## β-Si3N4, O(N) (site 2 of 2), substituted fraction x = 1/24
DFT (PBE) results
a-axis lattice constant: 7.629 Å
c-axis length: 2.964 Å
⟨dNN⟩ (dopant site, 3-fold coordination): 1.817 Å
relative change in mean atomic volume: 0.483 %

## PdCd3 [Pm-3m], Pt substituting for Pd, 1 in 8
MACE-MPA-0 (machine-learned potential) results
ΔE_sub: 0.2 eV

## ZrSnSSe3 [Cm, monoclinic], Hf(Zr) (site 2 of 2), substituted fraction x = 1/6
PBE+D3(BJ) results
a-axis lattice constant: 13.74 Å
unit-cell edge length b: 3.755 Å
c-axis length: 13.05 Å
⟨dNN⟩ (dopant site, 6-fold coordination): 2.630 Å
relative change in mean atomic volume: -0.037 %

## Na [Im-3m, cubic]
DFT (PBEsol) results
bulk elastic modulus: 8 GPa
observed: bulk modulus = 6.8 GPa (isothermal)